Computed values

An O atom (neighbours Ga at 1.83 Å (which has 4 O), Zn at 2.06 Å (4 O), In at 2.14 Å (5 O), Zn at 2.16 Å (5 O); 2.58 Å from the defect) at an O vacancy (charge +2; the missing O was bonded to 2 In and 1 Ga; nearest metals In at 2.2 Å, Ga at 2.3 Å, In at 2.6 Å, In at 3.0 Å and Ga at 3.4 Å) in amorphous 3:2:1 indium-gallium-zinc oxide was studied in r2SCAN with half a core hole (remark: such values missed their lab check; a learned potential made the glass), where its O K-edge onset energy relative to that of the same atom in the defect-free cell equals -0.66 eV and its shift of the intensity-weighted mean energy of the O K-edge absorption vs. the same atom with the defect absent equals -0.28 eV.
An O atom (neighbours Ga at 1.85 Å (which has 4 O), Zn at 1.97 Å (4 O), Zn at 2.10 Å (4 O), In at 2.24 Å (6 O); 3.59 Å from the defect) at an O vacancy (charge 0; the missing O was bonded to 2 In and 2 Zn; nearest metals In at 1.8 Å, In at 1.9 Å, Zn at 2.0 Å, Zn at 2.6 Å and Ga at 3.7 Å) in amorphous 5:1:6 indium-gallium-zinc oxide was studied in LAK with a full core hole on r2SCAN geometries (remark: such values missed their lab check; a learned potential made the glass), where its O K-edge onset energy relative to that of the same atom in the defect-free cell equals 0.32 eV and its shift of the intensity-weighted mean energy of the O K-edge absorption vs. the same atom with the defect absent equals 0.10 eV.
Within r2SCAN with a full core hole, an O atom (neighbours Ga at 1.91 Å (which has 5 O), In at 2.12 Å (6 O), In at 2.13 Å (5 O); 2.78 Å from the defect) at an O vacancy (charge 0; the missing O was bonded to 1 In and 2 Ga; nearest metals In at 1.5 Å, Ga at 1.8 Å, Ga at 2.5 Å, Ga at 3.4 Å and Ga at 3.7 Å) in amorphous In-Ga oxide (In:Ga = 1:5) (remark: such values missed their lab check; a learned potential made the glass) is found to have an O K-edge onset energy relative to that of the same atom in the defect-free cell of -0.61 eV and a shift of the intensity-weighted mean energy of the O K-edge absorption vs. the same atom with the defect absent of 0.39 eV.
Within LAK with a full core hole on r2SCAN geometries, an O atom (neighbours Zn at 1.93 Å (which has 4 O), In at 2.11 Å (6 O), In at 2.15 Å (5 O), In at 2.53 Å (4 O); 3.1 Å from the defect) at an O vacancy (charge 0; the missing O was bonded to 4 In; nearest metals In at 1.8 Å, In at 2.1 Å, In at 2.2 Å, In at 2.8 Å and In at 3.5 Å) in amorphous 4:1:1 indium-gallium-zinc oxide (remark: such values missed their lab check; a learned potential made the glass; includes a lasting rearrangement of the glass) is found to have an O K-edge onset energy relative to that of the same atom in the defect-free cell of -0.80 eV and a shift of the intensity-weighted mean energy of the O K-edge absorption vs. the same atom with the defect absent of -0.15 eV.